Computed values

Crystal  Symmetry  Case  Method  Remark  Result
Al3Ti  I4/mmm, #139  V_Ti–I complex, I next to 3 Ti and 9 Al, one Al atom moved from its own site to a site of Ti  r2SCAN meta-GGA  not checked against measurements; the lowest interstitial has a host atom off its site, which may take a high barrier to reach; a lower, broken-up form of the interstitial isn't counted  interstitial I–vacancy binding energy without zero-point correction (positive = attractive) 3.16 eV; E_bind(I_i–vacancy) incl. ZPE (attraction positive) 3.16 eV
AlNi  Pm-3m, #221  V_Ni–I complex, I next to 8 Al and 6 Ni  PBEsol on rescaled r2SCAN geometries  not checked against measurements; the lowest interstitial has a host atom off its site, which may take a high barrier to reach; the small cell strains the interstitial, raising its energy  interstitial I–vacancy binding energy without zero-point correction (positive = attractive) 4.07 eV; I–vacancy binding energy (relative to interstitial I, positive for attraction, with r2SCAN ZPE correction) 4.07 eV